DFT results

Task: estimate the HISS result for oxygen vacancy in amorphous In–Ga–Zn–O (In:Ga:Zn = 3:1:1) (168-atom cell, configuration 8, Fermi energy at the conduction band edge, ½O2 reference) (remark: a learned potential made the glass; not checked against measurements).
Answer: E_f + E_m (lowest formation energy, long-range migration barrier), q = +2 3.83 eV